Computed values

third reaction intermediate for HF-induced rupture of the Si-N bond in a SiF3-N(SiH3)2 cluster representing silicon nitride, in aqueous solution, 6 further explicit waters, etchant at 1 mol/L, associative path; at this point: adduct; ωB97M-V/SMD//B3LYP-D4; WBI of the Si–N bond to the leaving group 0.42; IAO charge on the central Si atom 1.96 e; intrinsic atomic orbital (IAO) charge of the departing nitrogen -1.09 e; Wiberg bond index (WBI) for the new Si-O bond 0.45
first intermediate in the aqueous cleavage of the Si-N bond of Si(NHSiH3)(NH2)2-NHSiH3 (a cluster model of silicon nitride) by H3PO4 with H3O⁺, 3 further explicit waters, etchant at 1 mol/L, its parts already together, associative path; at this point: adduct; ωB97M-V/SMD//B3LYP-D4; WBI of the Si–N bond to the leaving group 0.80; IAO charge on the central Si atom 1.74 e; intrinsic atomic orbital (IAO) charge of the departing nitrogen -1.18 e; Wiberg bond index (WBI) for the new Si-O bond 0.59